Calculated properties

When the Sn_Ga–O_i center in monoclinic InGaZnO4 (P2/m, no. 10) (Ga and Zn ordered in rows, charge -1, atom: Zn with 6 O at 1.88 to 2.30 Å, 1.9 Å from the defect) is calculated with HSE06 ΔSCF on r²SCAN geometries (remark: such values missed their lab check, which had only other elements), the Zn 2p core-level shift relative to the perfect crystal is -0.88 eV.